DFT results

[PET-MAD-S 1.6+D3(BJ) (machine-learned potential)] nitrogen oxychloride (space group P21/c), under an applied pressure of 6 GPa (remark: without LO-TO splitting): maximum zone-center phonon frequency (no LO-TO splitting) = 2041 cm^-1
[HISS] RhPdAs (space group P4/nmm) (remark: without LO-TO splitting): maximum zone-center phonon frequency (no LO-TO splitting) = 302 cm^-1
[DFT (PBEsol)] AgHg2InS4 (space group I-42m), +3% strain along the [001] axis, no transverse cell relaxation (remark: without LO-TO splitting): maximum zone-center phonon frequency (no LO-TO splitting) = 286 cm^-1
[DFT (r2SCAN)] FrAu2CuS2 (space group C2/m) (remark: without LO-TO splitting): maximum zone-center phonon frequency (no LO-TO splitting) = 391 cm^-1
[rVV10] YVS4 (space group P-1), under an applied pressure of 3 GPa (remark: without LO-TO splitting): maximum zone-center phonon frequency (no LO-TO splitting) = 524 cm^-1
[PET-OMat-S (machine-learned potential)] BaAg2GaSn (space group Imm2) (remark: without LO-TO splitting): maximum zone-center phonon frequency (no LO-TO splitting) = 160 cm^-1
[DFT (PBEsol)] zinc hexafluorozirconate (space group R-3), uniaxial [0001] strain of +0.8% (remark: without LO-TO splitting): maximum zone-center phonon frequency (no LO-TO splitting) = 651 cm^-1
[hybrid DFT (HSE06)] In2Ga2AsSbP2 (space group Pm) (remark: without LO-TO splitting): maximum zone-center phonon frequency (no LO-TO splitting) = 358 cm^-1
[DFT (PBEsol)] iron monoaluminide (space group Imma), under an applied pressure of 6 GPa (remark: without LO-TO splitting): maximum zone-center phonon frequency (no LO-TO splitting) = 427 cm^-1
[hybrid DFT (HSE06)] CaYPd2 (space group P4/mmm) (remark: without LO-TO splitting): maximum zone-center phonon frequency (no LO-TO splitting) = 203 cm^-1
[PET-OMat-S (machine-learned potential)] InHgBi2P2 (space group Pm) (remark: without LO-TO splitting): maximum zone-center phonon frequency (no LO-TO splitting) = 223 cm^-1
[DFT (PBEsol)] antiperovskite Cu3ZnN (remark: without LO-TO splitting): maximum zone-center phonon frequency (no LO-TO splitting) = 555 cm^-1
[PET-OMAD-S (machine-learned potential)] GaB2NSb2 (space group P3m1) (remark: without LO-TO splitting): maximum zone-center phonon frequency (no LO-TO splitting) = 852 cm^-1
[DFT (r2SCAN)] ScGaAl2N4 (space group Cmmm), -1% biaxial strain in the (100) plane (remark: without LO-TO splitting): maximum zone-center phonon frequency (no LO-TO splitting) = 780 cm^-1
[DFT (r2SCAN)] chalcopyrite zinc tin arsenide (space group I-42d) (remark: without LO-TO splitting): maximum zone-center phonon frequency (no LO-TO splitting) = 236 cm^-1
[CHGNet 0.3.0 (machine-learned potential)] SnSi3Ge4 (space group P3m1) (remark: without LO-TO splitting): maximum zone-center phonon frequency (no LO-TO splitting) = 297 cm^-1
[HISS] Ni3SnN (space group Pm-3m), +3% biaxial strain in the (111) plane, other dimensions held (remark: without LO-TO splitting): maximum zone-center phonon frequency (no LO-TO splitting) = 503 cm^-1
[rVV10] Sn3PtS6Se2 (space group P3m1) (remark: without LO-TO splitting): maximum zone-center phonon frequency (no LO-TO splitting) = 325 cm^-1
[DFT (PBEsol)] RbTaF3 (space group Pm-3m), biaxially strained by -2.25% in the (001) plane, cell otherwise fixed (remark: without LO-TO splitting): maximum zone-center phonon frequency (no LO-TO splitting) = 508 cm^-1
[PET-OMAD-S (machine-learned potential)] In3Ga5P2As6 (space group R3m), +3.6% [1-100]/[0001] shear strain (remark: without LO-TO splitting): maximum zone-center phonon frequency (no LO-TO splitting) = 348 cm^-1
[rVV10] MgV2F6 (space group C2/m) (remark: not the ground state; without LO-TO splitting): maximum zone-center phonon frequency (no LO-TO splitting) = 459 cm^-1
[SevenNet-0 (machine-learned potential)] W3V2C5 (space group P-6m2) (remark: without LO-TO splitting): maximum zone-center phonon frequency (no LO-TO splitting) = 708 cm^-1
[PET-OMat-S+D3(BJ) (machine-learned potential)] Y2In2Se5S (space group Cm), uniaxial [001] strain of -1.5% (remark: without LO-TO splitting): maximum zone-center phonon frequency (no LO-TO splitting) = 285 cm^-1
[DFT (PBEsol)] Al2GeSe (space group I-42d), biaxially strained by +3% in the (001) plane (remark: without LO-TO splitting): maximum zone-center phonon frequency (no LO-TO splitting) = 370 cm^-1